Computed values

Formula & Symmetry & Functional & Remark & Formation enthalpy [eV/atom] \\
\hline
Al4SeS3 & Cm, #8 & rVV10 & - & -0.94 \\
Ba3SrGa4Si4 & P-6m2, #187 & r2SCAN+rVV10 & doubtful: it includes the strain energy of another functional's geometry & -0.56 \\
Rb2CaCl2Br2 & I4/mmm, #139 & mBEEF & - & -2.37 \\
Ba4P2IBr & P2/m, #10 & PET-MAD-S 1.6 (machine-learned potential) & - & -1.86 \\
ZrGaAl & P4/nmm, #129 & r2SCAN-L & doubtful: it includes the strain energy of another functional's geometry & -0.52 \\
Ba2SrCu3O6 & C2/m & PBEsol & - & -1.70 \\
A15 Zr3Au & Pm-3n, #223 & r2SCAN+SOC & - & -0.41 \\
Pd5Pb & R32, #155 & r2SCAN+SOC & - & -0.18 \\